First-principles data

Compound, Symmetry, Case, Functional, Remark, Ionization potential (IP) [eV]
CsGdTe4 (cesium gadolinium telluride), P4/nbm, "(100) surface, film 10.2 angstroms in thickness", r²SCAN, -, 4.7
PbCdSnS3, P3m1, "(11-20) surface, 6.0 Å film", PBEsol, -, 4.7
KZnSb (potassium zinc antimonide), P-6m2, "(11-20) surface, film 6.7 angstroms in thickness", r²SCAN+SOC, -, 3.9
Rb2CaSn2Se4 (rubidium calcium tin selenide), C2/m, "(010) surface, film 4.2 angstroms in thickness", PBEsol, -, 4.6
SnPt3S4Se4, Cm, "freestanding sheet, 1 monolayer", HSE06+D3(BJ), doubtful, 6.4
RbAlPH, P63mc, "(11-20) surface, 5.9 Å film", PBEsol, -, 3.6
CaAuBiSe3 (calcium gold bismuth selenide), P21/m, "(010) surface, film 8.1 angstroms in thickness", r²SCAN, -, 5.2
KLi2F3 (potassium lithium fluoride), I4/mmm, "(100) surface, film 5.6 angstroms in thickness", r²SCAN, -, 7.4
HfW2O8 (hafnium tungstate), P-3m1, "freestanding sheet, 1 monolayer", TASK, -, 9.5
Ga5P2AsSb2, Imm2, "(010) surface, film 8.1 angstroms in thickness", HISS, -, 5.3
SrZnAsF, -, "(100) film, about 8 Å thick, with Bi for the outermost As", PBEsol, -, 2.8
Mg3S2Se, Immm, "(100) surface, film 9.3 angstroms in thickness", PBEsol, -, 4.9